DFT results

formula & symmetry & system & method & result \\
\hline
tetragonal GdO$_{4}$V & I4$_{1}$/amd & - & DD-RSH-CAM & calculated largest energy gap near the Fermi level 5.848 eV; calculated highest occupied to lowest unoccupied eigenvalue gap 5.848 eV; largest on-site spin moment 6.989 μ_B \\
monoclinic Cd$_{5}$PbS$_{3}$Te$_{3}$ & Cm & - & DD-PBE0+SOC & calculated largest energy gap near the Fermi level 1.509 eV; calculated highest occupied to lowest unoccupied eigenvalue gap 1.509 eV \\
orthorhombic AgSe$_{3}$SrY & Cmcm & Br dopant on a Se site (5-fold site), site fraction 1/18 & AM05 & calculated largest energy gap near the Fermi level 1.388 eV; calculated highest occupied to lowest unoccupied eigenvalue gap 0.000 eV \\
trigonal CdTe$_{3}$Zn$_{2}$ & P3m1 & Cl dopant on a Te site (site 1 of 6), site fraction 1/18 & PBEsol & calculated largest energy gap near the Fermi level 0.439 eV; calculated highest occupied to lowest unoccupied eigenvalue gap 0.000 eV \\